Simulation summary

Compound & Case & Functional & Remark & Vertical transition energy for radiative hole capture, initial charge state -1 [eV] \\
\hline
monoclinic hafnium oxide & hydrogen in an interstitial position paired with tantalum on the hafnium site, spin magnetic moments of 0 and 1 μB in charge states 0 and -1, respectively & hybrid DFT (HSE06) & the host also self-traps holes; such energies were too low in their lab check & 4.10 \\